wurtzite AlN co-doped with Zn (25% of cation sites) and Mo (8.33% of cation sites), relaxed lattice parameters and positions (zero stress), one Al$_{32}$Zn$_{12}$Mo$_4$N$_{48}$ SQS, no configurational averaging by hybrid DFT (HSE06) (remark: this method missed its lab check) => calculated band-gap energy (counting any defect levels) 0.97 eV
polar Pca2₁ phase of ZrO$_2$ with 12.5 cat.% Nb and N on 6.25% of anion sites, stress-free, single Zr$_{28}$Nb$_4$O$_{60}$N$_4$ special quasirandom structure, collective polarization reversal through the nonpolar tetragonal intermediate by HSE06 on r2SCAN+rVV10 geometries (remark: the tetragonal structure is distorted) => calculated band-gap energy (at the transition state) 4.06 eV
wurtzite GaN co-doped with Ca (12.5% of cation sites) and Ti (12.5% of cation sites), σ = 0, Ga$_{36}$Ca$_6$Ti$_6$N$_{48}$ SQS (one configuration), homogeneous P reversal, wurtzite → h-BN-like → inverted wurtzite by HSE06 on r2SCAN+rVV10 geometries => calculated band-gap energy (at the transition state) 2.52 eV
Ca-substituted Pbca HfO$_2$ (antipolar orthorhombic), Ca/(all cations) = 3.12%, compensating O vacancy site fraction = 1.56%, epitaxially strained to the (001) plane of the polar phase at -3% biaxial strain, in its own lowest-energy orientation, single Hf$_{31}$CaO$_{63}$ SQS by DFT (r2SCAN) (remark: not checked against measurements) => calculated band-gap energy (counting any defect levels) 4.44 eV
a stack of MoS2, MoS2 and WS2 (bottom to top) in AbA CaC AbA stacking, sites lettered from the bottom, anions in capitals, strained to a common lattice by optB86b-vdW (remark: not checked against measurements) => calculated band-gap energy 1.11 eV
perovskite-type LaScO$_3$, biaxially strained (110) film, ε = 0%, space group P-1 by DD-PBE0 on r2SCAN+rVV10 geometries (remark: not checked against measurements) => calculated band-gap energy 6.03 eV
Al$_{0.75}$Sc$_{0.25}$N (wurtzite), La content 2.08% of cation sites, relaxed lattice parameters and positions (zero stress), one Al$_{35}$Sc$_{12}$LaN$_{48}$ SQS, no configurational averaging by DFT (LDA) (remark: the same calculation in HSE06 missed its lab check) => calculated band-gap energy (counting any defect levels) 3.17 eV
rock salt GaN with Sc on 50% of the cation sites, stress-free, one quasi-random Ga24Sc24N48 cell by HSE06 on r2SCAN+rVV10 geometries (remark: this method missed its lab check) => calculated band-gap energy (counting any defect levels) 2.51 eV
tetragonal (P42/nmc) phase of HfO$_2$ with cation-site La on 6.25% of cation sites and anion-site F on 3.12% of anion sites, relaxed lattice parameters and positions (zero stress), one Hf$_{30}$La$_2$O$_{62}$F$_2$ SQS, no configurational averaging by r2SCAN+rVV10 (remark: not checked against measurements) => calculated band-gap energy (counting any defect levels) 5.10 eV
Y-substituted wurtzite Zn$_{0.67}$Mg$_{0.33}$O (cation-site fraction 4.17%) with compensating cation vacancies (cation-site fraction 2.08%), fully relaxed, one Zn$_{29}$Mg$_{16}$Y$_2$O$_{48}$ SQS, lowest unconstrained polarization switching pathway found for 48 f.u. by HSE06 on r2SCAN+rVV10 geometries => calculated band-gap energy (at the transition state) 3.34 eV
monoclinic HfO$_2$ (P21/c) alloyed with Ga and Ta at 12.5% and 12.5% of the metal sites, respectively, relaxed lattice parameters and positions (zero stress), one Hf$_{24}$Ga$_4$Ta$_4$O$_{64}$ SQS, no configurational averaging by DFT (PBEsol) (remark: not checked against measurements) => calculated band-gap energy (counting any defect levels) 3.31 eV
zb-Al$_{0.75}$Sc$_{0.25}$N:Zr with Zr on 6.25% of cation sites and compensating cation vacancies on 2.08%, relaxed lattice parameters and positions (zero stress), one Al$_{32}$Sc$_{12}$Zr$_3$N$_{48}$ SQS, no configurational averaging by HSE06 on r2SCAN+rVV10 geometries (remark: this method missed its lab check) => calculated band-gap energy (counting any defect levels) 2.73 eV
zinc blende GaN doped with 16.7% In on the cation sites, relaxed lattice parameters and positions (zero stress), one Ga$_{40}$In$_8$N$_{48}$ SQS, no configurational averaging by r2SCAN+rVV10 (remark: the same calculation in HSE06 missed its lab check) => calculated band-gap energy (counting any defect levels) 1.60 eV
90° head-to-tail DW on (101) in o-Hf$_{0.5}$Zr$_{0.5}$O$_2$ (Pca2_1), a twin that exchanges a and c, by the operation (c,b,a), cations ordered in planes that alternate along b by r2SCAN+rVV10 (remark: not checked against measurements) => calculated band-gap energy (of a single domain, on the supercell's k-mesh) 4.56 eV, calculated band-gap energy (with the walls, on the supercell's k-mesh) 4.51 eV, valence band maximum referenced to the monodomain VBM 0.02 eV, conduction-band edge shift relative to a single domain -0.04 eV, size of the potential step across the wall 0.21 eV
polar o-HfO$_2$ with 6.25% of the cations replaced by Sc and 1.56% of the O sites left vacant as compensation, (001) thin film under 0% biaxial strain, one quasirandom Hf$_{30}$Sc$_2$O$_{63}$ supercell by HSE06 on r2SCAN+rVV10 geometries (remark: not checked against measurements) => calculated band-gap energy (counting any defect levels) 5.06 eV
layered hexagonal phase of GaN with an yttrium cation fraction of 16.7%, constrained to stay flat, wz (0001) in-plane lattice, ε$_∥$ = 0%, 1 SQS, Ga$_{40}$Y$_8$N$_{48}$ by DFT (LDA) (remark: the same calculation in HSE06 missed its lab check) => calculated band-gap energy (counting any defect levels) 1.88 eV
wurtzite Al0.75Sc0.25N with Hf on 4.17% of the cation sites and C on 4.17% of the anion sites, stress-free, one quasi-random Al34Sc12Hf2C2N46 cell by r2SCAN+rVV10 (remark: the same calculation in HSE06 missed its lab check) => calculated band-gap energy (counting any defect levels) 3.08 eV
Hf$_{0.5}$Zr$_{0.5}$O$_2$ in the polar orthorhombic Pca2_1 structure with Ga replacing 3.12% and Sc replacing 3.12% of the cations, charge-balanced by vacancies on 1.56% of the O sites, zero stress, single Hf$_{15}$Zr$_{15}$GaScO$_{63}$ SQS cell, homogeneous polarization switching with polar and spacer layers interchanged by HSE06 on r2SCAN+rVV10 geometries (remark: the band's highest image may be no saddle; another path to the same state is lower) => calculated band-gap energy (at the transition state) 5.12 eV
WSSe/MoSe$_2$ heterobilayer with AbA BcB stacking (top layer Se-W-S from the bottom up), site letters run upward, cations lowercase and anions uppercase, layers constrained to equal in-plane lattice constants by DFT (LDA) (remark: not checked against measurements) => calculated band-gap energy 1.12 eV
polar Pca2₁ phase of ZrO$_2$ with 3.12 cat.% Gd and F on 1.56% of anion sites, relaxed lattice parameters and positions (zero stress), one Zr$_{31}$GdO$_{63}$F SQS, no configurational averaging by hybrid DFT (HSE06) (remark: not checked against measurements; 4f levels left out) => calculated band-gap energy (counting any defect levels) 5.58 eV
perovskite-type SrZrO$_3$, biaxially strained (001) film, ε = +3%, Pnma structure by HSE06 on r2SCAN+rVV10 geometries (remark: not checked against measurements) => calculated band-gap energy 5.13 eV
polar orthorhombic (Pca21) ZrO2 with Ba on 3.12% of the cation sites and compensating vacancies on 1.56% of the O sites, clamped to the polar phase's (111) plane at -3% biaxial strain, in its own lowest orientation, one quasi-random Zr31BaO63 cell by HSE06 on r2SCAN+rVV10 geometries (remark: not checked against measurements) => calculated band-gap energy (counting any defect levels) 5.24 eV
o-Hf$_{0.5}$Zr$_{0.5}$O$_2$ (Pca2₁, polar), (101) thin film under -3% biaxial strain, one quasirandom Hf$_{16}$Zr$_{16}$O$_{64}$ supercell by HSE06 on r2SCAN+rVV10 geometries (remark: not checked against measurements) => calculated band-gap energy 5.77 eV
monoclinic (P21/c) Hf0.5Zr0.5O2 with La on 6.25% of the cation sites and compensating vacancies on 1.56% of the O sites, clamped to the polar phase's (001) plane at -2% biaxial strain, in its own lowest orientation, one quasi-random Hf15Zr15La2O63 cell by HSE06 on r2SCAN+rVV10 geometries (remark: not checked against measurements) => calculated band-gap energy (counting any defect levels) 5.10 eV
O-deficient, Gd-doped monoclinic Hf$_{0.5}$Zr$_{0.5}$O$_2$ (P21/c), 12.5% of cation sites holding Gd and 3.12% of O sites empty for charge neutrality, epitaxially strained to the (111) plane of the polar phase at +2% biaxial strain, in its own lowest-energy orientation, single Hf$_{14}$Zr$_{14}$Gd$_4$O$_{62}$ SQS by DFT (LDA) (remark: not checked against measurements; 4f levels left out) => calculated band-gap energy (counting any defect levels) 3.57 eV
polar o-HfO$_2$ with 12.5% of the cations replaced by Y and 3.12% of the O sites left vacant as compensation, relaxed lattice parameters and positions (zero stress), one Hf$_{28}$Y$_4$O$_{62}$ SQS, no configurational averaging by DFT (PBEsol) (remark: not checked against measurements) => calculated band-gap energy (counting any defect levels) 3.84 eV
tetragonal (P42/nmc) ZrO$_2$ with Ge on 6.25% of the cation sites, the dopants occupying adjacent cation planes in turn, normal to the b axis of the polar phase, no external stress, supercell composition Zr$_{30}$Ge$_2$O$_{64}$ by HSE06 on r2SCAN+rVV10 geometries (remark: not checked against measurements) => calculated band-gap energy (counting any defect levels) 5.81 eV
zinc blende Zn0.67Mg0.33O with uncompensated vacancies on 6.25% of the O sites, stress-free, one quasi-random Zn32Mg16O45 cell by DFT (PBEsol) (remark: the same calculation in HSE06 missed its lab check) => calculated band-gap energy (counting any defect levels) 1.55 eV
tetragonal (P42/nmc) ZrO$_2$ co-doped with 12.5 at.% Y and 12.5 at.% Nb (cation basis), relaxed lattice parameters and positions (zero stress), one Zr$_{24}$Y$_4$Nb$_4$O$_{64}$ SQS, no configurational averaging by hybrid DFT (HSE06) (remark: not checked against measurements) => calculated band-gap energy (counting any defect levels) 4.96 eV
polar o-ZrO$_2$ with 6.25% of the cations replaced by Ce, +1% biaxially strained (001) film, disorder represented by a single Zr$_{30}$Ce$_2$O$_{64}$ SQS, concerted polarization flip via Pbcm as the oxygens pass between cations from one side of their plane to the other by HSE06 on r2SCAN+rVV10 geometries => calculated band-gap energy (at the transition state) 3.85 eV
w-AlN:In with In at 16.7% of cation sites, located in every other (0001) cation plane, no external stress, supercell composition Al$_{40}$In$_8$N$_{48}$ by HSE06 on r2SCAN+rVV10 geometries (remark: this method missed its lab check) => calculated band-gap energy (counting any defect levels) 4.01 eV
Ruddlesden-Popper Sr2TiO4, (001) film clamped to the lattice of SrRuO3, space group I4/mmm by DD-PBE0 on r2SCAN+rVV10 geometries (remark: not checked against measurements) => calculated band-gap energy 3.77 eV